{"formula": "aqueous Al-O scission with HF2⁻ as the etching species (AlCl2(H2O)-OAl(OH)2(H2O) cluster for Al2O3)", "case": "3 added explicit waters, c(etchant) = 1 mol/L, via initial addition of the new group to the metal", "xc": "ωB97M-V/SMD//B3LYP-D4", "remark": "this method missed its lab check; the change with temperature is unreliable; the metal has fewer neighbors than in many solids, so may react far more easily than its film; the metal may hold too few waters; ωB97M-V's barriers on metals are below measured ones; forms with a further bridge, which can be much lower, were left out", "Gibbs energy barrier at 80 °C (largest rise from the reactants or any minimum reached first) [kJ/mol]": 36.3, "log10 of the Eyring rate per bond in s⁻¹ (80 °C, 1 mol/L of etchant)": 7.5}
{"formula": "H-passivated Ge(111) surface with one H per top-layer Ge", "case": "ordered monolayer of the alkene C6H12 (Ge-H* + R-CH=CH2 → Ge-CH2CH2R*, R = butyl)", "xc": "optB88-vdW on rev-vdW-DF2 geometries", "remark": "not checked against measurements; a small difference, which magnifies errors", "reaction energy per added molecule (on going from 3.61 to 4.81 per nm², negative if favourable) [eV]": -1.9}
{"formula": "amorphous oxide of In and Zn in the atomic ratio 1:2", "case": "Zn atom (bonded to 4 O; 2.76 Å from the defect) at an O vacancy (charge +2; the missing O was bonded to 4 Zn; nearest metals Zn at 2.0 Å, Zn at 2.4 Å, Zn at 2.8 Å, Zn at 2.8 Å and Zn at 3.1 Å)", "xc": "HSE06 on r2SCAN geometries", "remark": "such values missed their lab check; a learned potential made the glass; includes a lasting rearrangement of the glass", "quadrupole coupling C_Q of ⁶⁷Zn [MHz]": 25.2}
{"formula": "the reaction Ni(CH2CHCH2)(Cp)* → Ni(CH2CHCH)(Cp)* + H* on Ni-terminated δ-Ni2Si(100) (axes b < a < c) precovered with 5.7 CH3 per nm²", "case": "1.05 nm² cell", "xc": "r2SCAN+rVV10//rev-vdW-DF2", "remark": "the same calculation in rev-vdW-DF2 missed its lab check on clean surfaces' barriers; the layer rearranges into a higher form than its reference, and a lower one may exist", "activation barrier from the adsorbed reactant [eV]": 1.01, "energy of the transition state relative to the gas-phase reactant [eV]": 0.22}
{"formula": "hydroxylated (-111) surface of monoclinic HfO2 with 2.3 terminal and 2.3 bridging OH groups per nm²", "case": "Ru atom (in C8H10O2Ru; bonded to 6 C, and to O of the surface) of the adsorbed product of the step Ru(dmbd)(CO)3 → Ru(dmbd)(CO)2* + CO (dmbd = 2,3-dimethylbutadiene), 0.76 nm⁻² coverage", "xc": "HSE06 ΔSCF on r2SCAN+rVV10 geometries", "remark": "its lab check passed, but had no case like this; its calibration, in a metal, may not carry over; the product may have lower forms; less sure for a transition metal in a compound", "core-level Ru 3d5/2 binding energy (from the vacuum level of the adsorbate-free surface, calibrated to one measured line) [eV]": 286.23}
{"formula": "AlAs4In3", "sg": "#215", "case": "Ir at the Al position, chemically ordered alloy, elemental reservoirs (Δμi = 0 for all species)", "xc": "HSE06", "remark": "a hybrid suits this metal reservoir poorly; not checked against measurements", "formation energy with Fermi level in mid gap [eV]": 2.62, "most stable charge with Fermi level in mid gap [e]": 1, "formation energy with Fermi level at valence band top (charge +2) [eV]": 1.84, "formation energy with Fermi level at valence band top (charge +1) [eV]": 2.10, "formation energy with Fermi level at valence band top (charge 0) [eV]": 2.74, "formation energy with Fermi level at valence band top (charge -1) [eV]": 3.66}
{"formula": "H-terminated 4H-SiC(0001) (one H per surface Si atom)", "case": "etch step (*C)SiH3 → *CH + SiH2(g) (SiH2 leaving; once the site has reacted with 2 H2), simulation box with 0.98 nm² in-plane area", "xc": "r2SCAN+rVV10", "remark": "on the hexagonally stacked one of this polytype's two terraces", "highest occupied level of the slab (before the step, relative to vacuum) [eV]": -6.03, "lowest unoccupied level of the slab (before the step, relative to vacuum) [eV]": -3.22}
{"formula": "outward diffusion of O at the TiN(100) surface", "case": "1.4 O atoms/nm², from its most stable site up to 2.15 Å deep to that on the surface", "xc": "rev-vdW-DF2", "remark": "not checked against measurements; a host atom moved far off its site", "overall barrier (without zero-point energy) [eV]": 0.04, "zero-point correction to the barrier [eV]": -0.01, "rate prefactor (300 °C) [s⁻¹]": 5.1e+12}